| Compound | Space group | Functional | Remark | Result |
|---|---|---|---|---|
| TaFeCa2O6 | R3 | r²SCAN+U+rVV10 | - | largest atomic moment 3.99 μB; magnetisation 0.00 T; lead of parallel spins over the best other order -18 meV per magnetic atom |
| FeCaH3 | Pm-3m | DFT-r2SCAN | - | largest atomic moment 0.91 μB; magnetisation 0.27 T; size of the spin polarisation at Fermi level 75 %; lead of parallel spins over the best other order 128 meV per magnetic atom |
| Cr2PrSi2C | P4/mmm | DFT-PBEsol | 4f moments left out; the magnetic order is undecided | largest atomic moment 0.45 μB; magnetisation 0.13 T; size of the spin polarisation at Fermi level 26 %; lead of parallel spins over the best other order 4 meV per magnetic atom |
| Y5Mo2O12 | C2 | r²SCAN+U | - | largest atomic moment 0.71 μB; magnetisation 0.05 T; lead of parallel spins over the best other order 116 meV per magnetic atom |
| TiBeBO4 | Aea2 | r²SCAN+U | - | largest atomic moment 0.61 μB; magnetisation 0.00 T; lead of parallel spins over the best other order -110.7 meV per magnetic atom |
| VNbTi6CN7 | R3m | DFT-r2SCAN | - | largest atomic moment 0.75 μB; magnetisation 0.00 T; size of the spin polarisation at Fermi level 0.00 %; lead of parallel spins over the best other order -28.6 meV per magnetic atom |
| La2VO5 | Pnma | r²SCAN+U | the magnetic order is undecided | largest atomic moment 0.74 μB; magnetisation 0.00 T; lead of parallel spins over the best other order 0.0 meV per magnetic atom |
| VHfO3 | Pnma | r²SCAN+U | - | largest atomic moment 2.10 μB; magnetisation 0.00 T; lead of parallel spins over the best other order -4 meV per magnetic atom |
| Nb12HfO29 | I-4m2 | DFT-r2SCAN | the magnetic order is undecided | largest atomic moment 0.09 μB; magnetisation 0.02 T; size of the spin polarisation at Fermi level 20 %; lead of parallel spins over the best other order 1 meV per magnetic atom |
| FeAlB2O6 | R-3 | r²SCAN+U | - | largest atomic moment 4.09 μB; magnetisation 0.00 T; lead of parallel spins over the best other order -2 meV per magnetic atom |
| AlZn2Zr3N | Fd-3m | DFT-r2SCAN | the magnetic order is undecided | largest atomic moment 0.05 μB; magnetisation 0.04 T; size of the spin polarisation at Fermi level 7 %; lead of parallel spins over the best other order 1 meV per magnetic atom |
| Ca2CoH6 | Fm-3m | DFT-r2SCAN | - | largest atomic moment 0.52 μB; magnetisation 0.00 T; size of the spin polarisation at Fermi level 0.00 %; lead of parallel spins over the best other order -30 meV per magnetic atom |
| GaNiCo3Fe2Si | R3m | DFT-r2SCAN | - | largest atomic moment 3.11 μB; magnetisation 1.46 T; size of the spin polarisation at Fermi level 59 %; lead of parallel spins over the best other order 18 meV per magnetic atom |
| Ti3InO | Pm-3m | DFT-r2SCAN | the magnetic order is undecided | largest atomic moment 0.63 μB; magnetisation 0.49 T; size of the spin polarisation at Fermi level 15 %; lead of parallel spins over the best other order 3.4 meV per magnetic atom |
| Ga12PdU4 | Im-3m | DFT-r2SCAN | - | largest atomic moment 2.32 μB; magnetisation 0.00 T; size of the spin polarisation at Fermi level 0.00 %; lead of parallel spins over the best other order -58 meV per magnetic atom |
| TaSrS3 | Pnma | DFT-r2SCAN | - | largest atomic moment 0.30 μB; magnetisation 0.00 T; size of the spin polarisation at Fermi level 0.00 %; lead of parallel spins over the best other order -5 meV per magnetic atom |
| Zn3CuTa2 | P6_3/mmc | DFT-r2SCAN | the magnetic order is undecided | largest atomic moment 0.16 μB; magnetisation 0.07 T; size of the spin polarisation at Fermi level 43 %; lead of parallel spins over the best other order 2 meV per magnetic atom |
| Co8Mn3ScSi4 | Pm-3m | DFT-r2SCAN | - | largest atomic moment 3.09 μB; magnetisation 1.04 T; size of the spin polarisation at Fermi level 100 %; lead of parallel spins over the best other order 80 meV per magnetic atom |
| MoSr4BaN4 | P4/nbm | DFT-r2SCAN | the magnetic order is undecided | largest atomic moment 0.07 μB; magnetisation 0.06 T; size of the spin polarisation at Fermi level 35 % |
| RuLaBa3O6 | R-3c | DFT-r2SCAN | the magnetic order is undecided | largest atomic moment 0.64 μB; magnetisation 0.00 T; lead of parallel spins over the best other order 0.0 meV per magnetic atom |
| alpha-cupric molybdate | P-1 | r²SCAN+U | the magnetic order is undecided | largest atomic moment 0.76 μB; magnetisation 0.14 T; lead of parallel spins over the best other order 0.0 meV per magnetic atom |
| Co20TaHf2B6 | Fm-3m | DFT-r2SCAN | - | largest atomic moment 1.47 μB; magnetisation 0.96 T; size of the spin polarisation at Fermi level 46 %; lead of parallel spins over the best other order 50 meV per magnetic atom |
| Ru2Sr3Sb4O18 | P-31m | DFT-r2SCAN | - | largest atomic moment 1.41 μB; magnetisation 0.00 T; lead of parallel spins over the best other order -234 meV per magnetic atom |
| AlCr2B2 MAB phase | - | DFT-r2SCAN | - | largest atomic moment 0.75 μB; magnetisation 0.00 T; size of the spin polarisation at Fermi level 0.00 %; lead of parallel spins over the best other order -5 meV per magnetic atom |
| MnRhBi3 | Cmmm | r²SCAN+rVV10 | - | largest atomic moment 4.21 μB; magnetisation 0.00 T; size of the spin polarisation at Fermi level 0.00 %; lead of parallel spins over the best other order -25 meV per magnetic atom |
| MnPbGeO5 | Pbam | r²SCAN+U | - | largest atomic moment 2.57 μB; magnetisation 0.00 T; lead of parallel spins over the best other order -20 meV per magnetic atom |
| AuK2 | Fm-3m | DFT-r2SCAN | - | largest atomic moment 0.07 μB; magnetisation 0.07 T; size of the spin polarisation at Fermi level 33 % |
| CaPt2O4 | P42/mmc | DFT-r2SCAN | the magnetic order is undecided | largest atomic moment 0.10 μB; magnetisation 0.07 T; size of the spin polarisation at Fermi level 26 %; lead of parallel spins over the best other order 2 meV per magnetic atom |
| MnCrSi4 | P6_222 | DFT-r2SCAN | - | largest atomic moment 1.55 μB; lead of parallel spins over the best other order -30 meV per magnetic atom |
| K2FeSe2O6 | R-3m | r²SCAN+U | - | largest atomic moment 3.52 μB; magnetisation 0.00 T; lead of parallel spins over the best other order -5 meV per magnetic atom |
| Mn2SbTe | P-6m2 | DFT-r2SCAN | the magnetic order is undecided | largest atomic moment 4.21 μB; magnetisation 0.00 T; size of the spin polarisation at Fermi level 0.00 %; lead of parallel spins over the best other order -2 meV per magnetic atom |
| InMn2TlTe4 | Ima2 | r²SCAN+rVV10 | - | largest atomic moment 4.20 μB; magnetisation 0.00 T; lead of parallel spins over the best other order -204 meV per magnetic atom |